Computed values

| crystal | case | functional | remark | result |
|---|---|---|---|---|
| gaseous Cu(OH)⁺ | doublet, cation of: hydroxocopper | ωB97X-D3(BJ) | - | zero point energy (ZPE) 0.293 eV |
| NH₃ adsorbed on dehydrated a-SiO₂ with strained, exposed Si sites and a free OH density of 1.4 nm⁻² | undissociated, 0.69 molecules/nm² | ωB97M-V//r²SCAN+rVV10 | the same calculation in r2SCAN+rVV10 missed its lab check; one small patch, and a learned potential made the glass; the surface is metastable, as it has a lower form | adsorption energy E_ads (negative = exothermic) -1.53 eV |